{"formula": "PbSc2Te3Se", "sg": "Pnma", "case": "gap: G0W0, wavelength: 365, period: 100, width: 30, height: 150", "xc": "Meep, on r²SCAN with the gap of G₀W₀@r²SCAN", "extinction ratio of the wire-grid polariser at a wavelength of 365 nm [dB]": 48.8, "optical transmission through the wire-grid polarizer (WGP) at 365 nm [%]": 60}
{"formula": "LiYSi", "sg": "P6_3/mmc", "case": "gap: HSE06, wavelength: 365, period: 100, width: 30, height: 150", "xc": "Meep, on PBEsol", "extinction ratio of the wire-grid polariser at a wavelength of 365 nm [dB]": 23.0, "optical transmission through the wire-grid polarizer (WGP) at 365 nm [%]": 66}
{"formula": "Nb17V6Tc8O16", "sg": "P4/mmm", "xc": "Meep, on r²SCAN", "extinction ratio of the wire-grid polariser at a wavelength of 365 nm [dB]": 36.0, "optical transmission through the wire-grid polarizer (WGP) at 365 nm [%]": 66}
{"formula": "FePtO2", "sg": "R-3m", "xc": "Meep, on r²SCAN+U", "extinction ratio of the wire-grid polariser at a wavelength of 365 nm [dB]": 22.4, "optical transmission through the wire-grid polarizer (WGP) at 365 nm [%]": 65}